Computed values

When Na2Ti3O7 (sodium trititanate) [#11] (structure relaxed at the r²SCAN level) is calculated with G0W0 from r²SCAN, the theoretical band gap is 5.1 eV. In the lab, Na2Ti3O7 (P21/m) shows an optical gap of 3.7 eV (pristine, undoped, UV-vis diffuse reflectance).

We ran r²SCAN on K3CuPd2F9 [#12] and found that its energy above hull is 17 meV/atom.

We ran r²SCAN on SrRh2Zn [#166] and found that its energy above hull is 47 meV/atom.

We ran r²SCAN with spin–orbit coupling on CuTaS3 [#62] (remark: The undoped crystal's own electrons and holes change the coefficient by 10 μV/K or more up to 10¹⁹ per cm³ at 600 K and up to 10²⁰ at 900 K, and the second set's often at heavier doping and lower temperature too. Those values, of which some even have their sign reversed, hang on the gap, and on giving electrons and holes the same relaxation time. r2SCAN usually makes a gap too narrow) and found that its undoped Seebeck coefficient (900 K) is -28 μV/K.